First-principles data

We ran r2SCAN+rVV10 on a full inhibitor layer of ethanol (bound by EtOH → C2H5O* + ½ H2) on bare tungsten(110) (inhibitor coverage 6.7 nm⁻² (molecules), 1.48 nm² cell) and found that its mean interatomic distance of the O-W bonds to the surface is 2.15 Å, its average total Bader charge of the largest chemisorbed fragment of a molecule is -0.67 e and its dipole moment change per cell with respect to the uninhibited surface (positive end outward = positive) is 1.78 e Å.